LDA+SOC predicts that an isolated sheet of ordered W₀.₅Mo₀.₅O₃ has a calculated band gap of 1.46 eV.